Simulation summary

When polar orthorhombic (Pca21) HfO2 with Ba on 6.25% of the cation sites and compensating vacancies on 3.12% of the O sites ((001) film at -2% biaxial strain, one quasi-random Hf30Ba2O62 cell, uniform polarization reversal with oxygen crossing the cation planes, through Pbcm) is calculated with PBEsol (remark: the same calculation in r2SCAN+rVV10 missed its lab check; real films switch at far lower fields), the Ec,int from the path's maximum slope, forward direction is 20.4 MV/cm and the ideal coercive field from the steepest point of the switching energy profile, backward is 17.1 MV/cm. We ran PBEsol on Mg-substituted wurtzite ZnS (33.3% cation-site substitution) (zero stress, single Zn₃₂Mg₁₆S₄₈ SQS, homogeneous polarization switching via the nonpolar h-BN-like phase) (remark: the same calculation in r2SCAN+rVV10 missed its lab check; real films switch at far lower fields) and found that its Ec,int from the path's maximum slope, forward direction is 30.0 MV/cm and its ideal coercive field from the steepest point of the switching energy profile, backward is 30.1 MV/cm. We ran LDA on wurtzite AlN:Hf with 6.25% cation-site substitution and 2.08% of cation sites vacant for charge compensation ((0001) layer under equibiaxial strain of 0%, one Al₄₄Hf₃N₄₈ special quasi-random cell, domain-wall-free polarity inversion through the h-BN-like layered structure) (remark: the same calculation in r2SCAN+rVV10 missed its lab check; real films switch at far lower fields) and found that its Ec,int from the path's maximum slope, forward direction is 27.9 MV/cm and its ideal coercive field from the steepest point of the switching energy profile, backward is 27.9 MV/cm. We ran r2SCAN on polar orthorhombic (Pca21) HfO2 with Sn on 6.25% of the cation sites ((001) film at +2% biaxial strain, one quasi-random Hf30Sn2O64 cell, uniform polarization reversal with the polar and spacer layers swapping roles) (remark: the same calculation in r2SCAN+rVV10 missed its lab check; real films switch at far lower fields) and found that its Ec,int from the path's maximum slope, forward direction is 34.2 MV/cm and its ideal coercive field from the steepest point of the switching energy profile, backward is 27.3 MV/cm. We ran LDA on the polar Pca2₁ phase of ZrO₂ with 6.25 cat.% Er and compensating vacancies on 1.56% of O sites ((001) epitaxial film, biaxial strain of -2%, alloy modelled by one Zr₃₀Er₂O₆₃ SQS, spatially uniform switching where the spacer layers turn polar and the polar layers turn into spacers) (remark: the same calculation in r2SCAN+rVV10 missed its lab check; real films switch at far lower fields) and found that its Ec,int from the path's maximum slope, forward direction is 10.9 MV/cm and its ideal coercive field from the steepest point of the switching energy profile, backward is 8.9 MV/cm. When the polar Pca2₁ phase of Hf₀.₅Zr₀.₅O₂ with 12.5 cat.% Sc and compensating vacancies on 3.12% of O sites ((001) epitaxial film, biaxial strain of 0%, alloy modelled by one Hf₁₄Zr₁₄Sc₄O₆₂ SQS, spatially uniform switching where the spacer layers turn polar and the polar layers turn into spacers) is calculated with r2SCAN (remark: the same calculation in r2SCAN+rVV10 missed its lab check; real films switch at far lower fields), the Ec,int from the path's maximum slope, forward direction is 6.6 MV/cm and the ideal coercive field from the steepest point of the switching energy profile, backward is 4.7 MV/cm. We ran PBEsol on wurtzite ZnO co-doped with Na (4.17% of cation sites) and Ga (4.17% of cation sites) (zero stress, single Zn₄₄Na₂Ga₂O₄₈ SQS, homogeneous polarization switching via the nonpolar h-BN-like phase) (remark: the same calculation in r2SCAN+rVV10 missed its lab check; real films switch at far lower fields) and found that its Ec,int from the path's maximum slope, forward direction is 18.7 MV/cm and its ideal coercive field from the steepest point of the switching energy profile, backward is 18.1 MV/cm. When polar orthorhombic (Pca21) HfO2 with Si on 3.12% of the cation sites and Ti on 3.12% of the cation sites (stress-free, one quasi-random Hf30SiTiO64 cell, uniform polarization reversal through the tetragonal structure) is calculated with r2SCAN+rVV10 (remark: this method missed its lab check; the tetragonal structure is distorted; real films switch at far lower fields), the Ec,int from the path's maximum slope, forward direction is 9.7 MV/cm and the ideal coercive field from the steepest point of the switching energy profile, backward is 13.8 MV/cm. When the polar Pca2₁ phase of Hf₀.₅Zr₀.₅O₂ with 12.5 cat.% Cr and compensating vacancies on 3.12% of O sites (cell relaxed to zero stress, single Hf₁₄Zr₁₄Cr₄O₆₂ SQS, all units switched together through Pbcm, oxygen penetrating the cation planes) is calculated with LDA (remark: the same calculation in r2SCAN+rVV10 missed its lab check; real films switch at far lower fields), the Ec,int from the path's maximum slope, forward direction is 18.4 MV/cm and the ideal coercive field from the steepest point of the switching energy profile, backward is 22.7 MV/cm. When ZrO₂ (Pca2₁) doped with Ce at 12.5% of the cation sublattice ((111) epitaxial film, biaxial strain of 0%, alloy modelled by one Zr₂₈Ce₄O₆₄ SQS, spatially uniform switching where the spacer layers turn polar and the polar layers turn into spacers) is calculated with LDA (remark: the same calculation in r2SCAN+rVV10 missed its lab check; real films switch at far lower fields), the Ec,int from the path's maximum slope, forward direction is 6.8 MV/cm and the ideal coercive field from the steepest point of the switching energy profile, backward is 6.7 MV/cm. We ran LDA on wurtzite AlN:Si with 6.25% cation-site substitution and 2.08% of cation sites vacant for charge compensation ((0001) layer under equibiaxial strain of 0%, one Al₄₄Si₃N₄₈ special quasi-random cell, domain-wall-free polarity inversion through the h-BN-like layered structure) (remark: the same calculation in r2SCAN+rVV10 missed its lab check; real films switch at far lower fields) and found that its Ec,int from the path's maximum slope, forward direction is 35.1 MV/cm and its ideal coercive field from the steepest point of the switching energy profile, backward is 35.0 MV/cm. We ran r2SCAN on Sr-substituted wurtzite Zn₀.₆₇Mg₀.₃₃O (16.7% cation-site substitution) (zero stress, single Zn₂₄Mg₁₆Sr₈O₄₈ SQS, homogeneous polarization switching via the nonpolar h-BN-like phase) (remark: the same calculation in r2SCAN+rVV10 missed its lab check; real films switch at far lower fields) and found that its Ec,int from the path's maximum slope, forward direction is 12.8 MV/cm and its ideal coercive field from the steepest point of the switching energy profile, backward is 14.2 MV/cm. We ran r2SCAN+rVV10 on polar orthorhombic (Pca21) Hf0.75Zr0.25O2 with La on 6.25% of the cation sites and compensating vacancies on 1.56% of the O sites (stress-free, one quasi-random Hf23Zr7La2O63 cell, uniform polarization reversal with the polar and spacer layers swapping roles) (remark: this method missed its lab check; real films switch at far lower fields) and found that its Ec,int from the path's maximum slope, forward direction is 12.3 MV/cm and its ideal coercive field from the steepest point of the switching energy profile, backward is 6.3 MV/cm. When polar orthorhombic (Pca21) HfO2 with N on 1.56% of the anion sites and F on 1.56% of the anion sites (stress-free, Hf32O62NF cell, uniform polarization reversal with the polar and spacer layers swapping roles) is calculated with r2SCAN (remark: the same calculation in r2SCAN+rVV10 missed its lab check; another path to the same state is lower; real films switch at far lower fields), the Ec,int from the path's maximum slope, forward direction is 21.6 MV/cm and the ideal coercive field from the steepest point of the switching energy profile, backward is 15.6 MV/cm. When polar orthorhombic (Pca21) Hf₀.₅Zr₀.₅O₂ with Y on 6.25% of the cation sites and Ta on 6.25% of the cation sites (ε = +2% (biaxial), (001) film, Hf₁₄Zr₁₄Y₂Ta₂O₆₄ SQS supercell, uniform P reversal, oxygen moving across the cation planes via a Pbcm structure) is calculated with r2SCAN (remark: the same calculation in r2SCAN+rVV10 missed its lab check; real films switch at far lower fields), the Ec,int from the path's maximum slope, forward direction is 16.5 MV/cm and the ideal coercive field from the steepest point of the switching energy profile, backward is 16.4 MV/cm. We ran PBEsol on polar orthorhombic (Pca21) ZrO2 with Sr on 3.12% of the cation sites and Mo on 3.12% of the cation sites (stress-free, one quasi-random Zr30SrMoO64 cell, uniform polarization reversal with the polar and spacer layers swapping roles) (remark: the same calculation in r2SCAN+rVV10 missed its lab check; real films switch at far lower fields) and found that its Ec,int from the path's maximum slope, forward direction is 7.5 MV/cm and its ideal coercive field from the steepest point of the switching energy profile, backward is 7.0 MV/cm.